{"compound": "B_C–H complex near the interface between SiO2 and the polar faces of 4H-SiC", "system": "6.4 Å into the 4H-SiC from interface 1, the Si face, (0001), of 4H-SiC against SiO2", "method": "TASK", "remark": "one site in one model; a metastable level in HSE06; the passivant doesn't stay bonded at the defect; the same calculation in HSE06 missed its lab check", "defect level (-1/-2) above E_V of 4H-SiC [eV]": 1.75}